[DFT-HSE06] Cd4 S4 Te1 Zn1(11-20) surface (R3m), 4.1 Å film: electron affinity χ = 3.34 eV
[HISS] B1 Ga4 P4 Sb1, slab cut parallel to the (11-20) plane, about 8 Å thick (on the ordered crystal's own axes), with As for the outermost P: electron affinity χ = 4.07 eV